formula & system & theory & mean wurtzite u value \\
\hline
wz-GaN with a cation-site Lu concentration of 33.3% & (0001) film, equibiaxial strain +3%, one SQS realization, cell contents Ga32Lu16N48 & r²SCAN+rVV10 & 0.4029 \\